{"compound": "Nb3Te2", "space_group": "P21/m, no. 11", "method": "r2SCAN", "ħω_p (intraband, unscreened) [eV]": 2.63, "smallest eigenvalue of the unscreened plasma frequency tensor [eV]": 1.99, "energy of the lowest-lying plasmon [eV]": 19.56, "solar-weighted absorptance of an optically thick sample [%]": 48, "fraction of daylight transmitted by a 10-nm-thick film [%]": 23, "hyperbolic bandwidth [eV]": 0.00}
{"compound": "Cu2Zn3", "space_group": "P-3m1, no. 164", "method": "r2SCAN", "ħω_p (intraband, unscreened) [eV]": 8.48, "smallest eigenvalue of the unscreened plasma frequency tensor [eV]": 8.18, "energy of the lowest-lying plasmon [eV]": 11.59, "−ε′/ε″ (633 nm)": 1.8, "solar-weighted absorptance of an optically thick sample [%]": 22, "fraction of daylight transmitted by a 10-nm-thick film [%]": 35}
{"compound": "Ga2OY4", "space_group": "I4/mmm, no. 139", "method": "r2SCAN", "ħω_p (intraband, unscreened) [eV]": 1.63, "smallest eigenvalue of the unscreened plasma frequency tensor [eV]": 1.46, "energy of the lowest-lying plasmon [eV]": 12.87, "solar-weighted absorptance of an optically thick sample [%]": 48, "fraction of daylight transmitted by a 10-nm-thick film [%]": 35, "hyperbolic bandwidth [eV]": 0.00}
{"compound": "Nb5W3", "space_group": "P4/mmm", "method": "r2SCAN", "ħω_p (intraband, unscreened) [eV]": 7.19, "smallest eigenvalue of the unscreened plasma frequency tensor [eV]": 6.00, "energy of the lowest-lying plasmon [eV]": 14.17, "−ε′/ε″ (633 nm)": 0.09, "solar-weighted absorptance of an optically thick sample [%]": 33, "fraction of daylight transmitted by a 10-nm-thick film [%]": 18}
{"compound": "LaRhSi3", "space_group": "I4mm, no. 107", "method": "r2SCAN", "ħω_p (intraband, unscreened) [eV]": 4.25, "smallest eigenvalue of the unscreened plasma frequency tensor [eV]": 4.00, "energy of the lowest-lying plasmon [eV]": 15.91, "−ε′/ε″ (633 nm)": 0.01, "solar-weighted absorptance of an optically thick sample [%]": 44, "fraction of daylight transmitted by a 10-nm-thick film [%]": 23}
{"compound": "Cu2LaSn", "space_group": "P63/mmc, no. 194", "method": "r2SCAN", "ħω_p (intraband, unscreened) [eV]": 3.89, "smallest eigenvalue of the unscreened plasma frequency tensor [eV]": 3.05, "energy of the lowest-lying plasmon [eV]": 12.91, "solar-weighted absorptance of an optically thick sample [%]": 47, "fraction of daylight transmitted by a 10-nm-thick film [%]": 24, "hyperbolic bandwidth [eV]": 0.00}
{"compound": "C3LaScW2", "space_group": "Cm, no. 8", "method": "r2SCAN", "ħω_p (intraband, unscreened) [eV]": 2.65, "smallest eigenvalue of the unscreened plasma frequency tensor [eV]": 1.96, "energy of the lowest-lying plasmon [eV]": 15.17, "−ε′/ε″ (633 nm)": 0.01, "solar-weighted absorptance of an optically thick sample [%]": 48, "fraction of daylight transmitted by a 10-nm-thick film [%]": 36}
{"compound": "FeIrRuTa", "space_group": "Pmmm, no. 47", "method": "r2SCAN", "ħω_p (intraband, unscreened) [eV]": 4.38, "smallest eigenvalue of the unscreened plasma frequency tensor [eV]": 4.07, "energy of the lowest-lying plasmon [eV]": 14.83, "solar-weighted absorptance of an optically thick sample [%]": 41, "fraction of daylight transmitted by a 10-nm-thick film [%]": 14, "hyperbolic bandwidth [eV]": 0.00}
{"compound": "Ba2Pd3CuGe4", "space_group": "P-4m2", "method": "r2SCAN", "ħω_p (intraband, unscreened) [eV]": 4.37, "smallest eigenvalue of the unscreened plasma frequency tensor [eV]": 2.75, "energy of the lowest-lying plasmon [eV]": 12.24, "−ε′/ε″ (633 nm)": 0.85, "solar-weighted absorptance of an optically thick sample [%]": 37, "fraction of daylight transmitted by a 10-nm-thick film [%]": 43}
{"compound": "Sc4MgAl3", "space_group": "P4/mmm", "method": "r2SCAN", "ħω_p (intraband, unscreened) [eV]": 3.59, "energy of the lowest-lying plasmon [eV]": 13.92, "−ε′/ε″ (633 nm)": 0.09, "solar-weighted absorptance of an optically thick sample [%]": 44, "fraction of daylight transmitted by a 10-nm-thick film [%]": 20, "hyperbolic bandwidth [eV]": 0.00}
{"compound": "IrLaNi2", "space_group": "R-3m, no. 166", "method": "r2SCAN", "ħω_p (intraband, unscreened) [eV]": 3.22, "smallest eigenvalue of the unscreened plasma frequency tensor [eV]": 2.29, "energy of the lowest-lying plasmon [eV]": 9.00, "−ε′/ε″ (633 nm)": 0.14, "solar-weighted absorptance of an optically thick sample [%]": 42, "fraction of daylight transmitted by a 10-nm-thick film [%]": 23}
{"compound": "Ag2Al2Ba", "space_group": "I4/mmm, no. 139", "method": "r2SCAN", "ħω_p (intraband, unscreened) [eV]": 5.20, "smallest eigenvalue of the unscreened plasma frequency tensor [eV]": 3.68, "energy of the lowest-lying plasmon [eV]": 8.56, "−ε′/ε″ (633 nm)": 0.71, "solar-weighted absorptance of an optically thick sample [%]": 34, "fraction of daylight transmitted by a 10-nm-thick film [%]": 33}
{"compound": "In4Mg2Sr", "space_group": "I4/mmm, no. 139", "method": "r2SCAN", "ħω_p (intraband, unscreened) [eV]": 5.62, "smallest eigenvalue of the unscreened plasma frequency tensor [eV]": 5.53, "energy of the lowest-lying plasmon [eV]": 11.15, "−ε′/ε″ (633 nm)": 0.54, "solar-weighted absorptance of an optically thick sample [%]": 26, "fraction of daylight transmitted by a 10-nm-thick film [%]": 16}
{"compound": "IrRhY2", "space_group": "P4/mmm, no. 123", "method": "r2SCAN", "ħω_p (intraband, unscreened) [eV]": 4.79, "smallest eigenvalue of the unscreened plasma frequency tensor [eV]": 4.54, "energy of the lowest-lying plasmon [eV]": 11.06, "−ε′/ε″ (633 nm)": 0.69, "solar-weighted absorptance of an optically thick sample [%]": 38, "fraction of daylight transmitted by a 10-nm-thick film [%]": 47}
{"compound": "IrRh", "space_group": "C2/m, no. 12", "method": "r2SCAN", "ħω_p (intraband, unscreened) [eV]": 7.79, "smallest eigenvalue of the unscreened plasma frequency tensor [eV]": 7.34, "−ε′/ε″ (633 nm)": 0.41, "solar-weighted absorptance of an optically thick sample [%]": 23, "fraction of daylight transmitted by a 10-nm-thick film [%]": 9, "hyperbolic bandwidth [eV]": 0.00}
{"compound": "SrNiAuP", "space_group": "P4/nmm", "method": "r2SCAN", "ħω_p (intraband, unscreened) [eV]": 4.59, "smallest eigenvalue of the unscreened plasma frequency tensor [eV]": 1.61, "energy of the lowest-lying plasmon [eV]": 12.33, "−ε′/ε″ (633 nm)": 0.53, "solar-weighted absorptance of an optically thick sample [%]": 42, "fraction of daylight transmitted by a 10-nm-thick film [%]": 46}